Computed values

With DFT-HSE06, we obtain for a (101) thin film of Al1 Cu4 Sc5 (parent-cubic {510} orientation, with a thickness of about 13 Å) a work function φ of 3.61 eV.
With HSE12s, we obtain for a (110)-oriented surface of Co1 Fe2 Pd3 (space group P4/mmm, #123) (3.7 Å thick) a work function φ of 4.59 eV.
With DFT-r2SCAN, we obtain for the (010) surface of Mo2N3 (space group Cm) (17.1 Å film) (remark: doubtful) a work function φ of 4.10 eV.
With DFT-r2SCAN, we obtain for the (010) surface of Mg2HfZr3N6 (space group C2/m) (9.5 Å film) a work function φ of 2.88 eV.
With DFT-PBEsol, we obtain for a (100) thin film of Ir2 La5 Zn5 (thickness t ≈ 12 Å (ordered-cell indices), Sc substitution at the outermost La sites) a work function φ of 3.14 eV.
With DFT-HSE06, we obtain for a (110)-oriented surface of Ag4 Cu1 (space group Pmmm, #47) (6.8 Å thick) a work function φ of 4.41 eV.
Calculations on the (110) surface of MgScCu2 (space group Fm-3m) (8.9 Å film) with HSEsol yield a work function φ of 3.59 eV.
With DFT-r2SCAN, we obtain for the (101) surface of Ba2Sr4Bi3O2 (space group I4/mmm) (9.9 Å film) a work function φ of 2.81 eV.